NdPdSb2 [P4/nmm], Pt substituting for Pd, 25% Pt
functional: HSE06
D(E) averaged from about 0.4 eV below to about 0.4 eV above E_F: 0.480 states/eV per atom
degree of spin polarisation around E_F: 1.80 %
total spin moment m_s of the cell: 13.05 Bohr magnetons
largest atomic spin magnetic moment: 3.092 Bohr magnetons

CaPt3B [P-31m]
functional: rMS-RPBEl
D(E) averaged from about 0.4 eV below to about 0.4 eV above E_F: 0.286 states/eV per atom

TaNbN2 [P-3m1], S substituting for N, 12.5% S
functional: rMS-RPBEl
D(E) averaged from about 0.4 eV below to about 0.4 eV above E_F: 0.331 states/eV per atom

Hf3 In1 Rh4 [R-3m], neutral missing Rh atom (8-fold site), 32-atom cell
functional: HSE06
D(E) averaged from about 0.4 eV below to about 0.4 eV above E_F: 0.457 states/eV per atom

Ti13Ni2 [P-1]
functional: HISS
D(E) averaged from about 0.4 eV below to about 0.4 eV above E_F: 0.558 states/eV per atom

Cu5 Pt7 [Pmm2]
functional: HSE06
D(E) averaged from about 0.4 eV below to about 0.4 eV above E_F: 0.466 states/eV per atom

WPt2 [Immm], Sn substituting for Pt, 1 in 18
functional: r²SCAN-L
D(E) averaged from about 0.4 eV below to about 0.4 eV above E_F: 0.562 states/eV per atom

Ag4 Ca3 Mg7 [C2/m], Pb substituting for Mg (site 4 of 4), 1 in 21
functional: LDA
D(E) averaged from about 0.4 eV below to about 0.4 eV above E_F: 0.518 states/eV per atom

cubic Laves phase TiCo2, As substituting for Ti, 1 in 8
functional: HSEsol
D(E) averaged from about 0.4 eV below to about 0.4 eV above E_F: 0.473 states/eV per atom
degree of spin polarisation around E_F: 5.87 %
total spin moment m_s of the cell: 18.42 Bohr magnetons
largest atomic spin magnetic moment: 1.836 Bohr magnetons

Au1 C2 Nb4 Zn1 [P-6m2], neutral C self-interstitial, 32-atom cell
functional: r2SCAN
D(E) averaged from about 0.4 eV below to about 0.4 eV above E_F: 0.412 states/eV per atom

rhombohedral Bi [R-3m], Ta on a lattice site, 1 in 32
functional: HISS
remark: doubtful
D(E) averaged from about 0.4 eV below to about 0.4 eV above E_F: 0.295 states/eV per atom

Al1 N2 Ti1 [I-42d], neutral Ti-on-Al antisite defect, 32-atom cell
functional: WC
D(E) averaged from about 0.4 eV below to about 0.4 eV above E_F: 0.453 states/eV per atom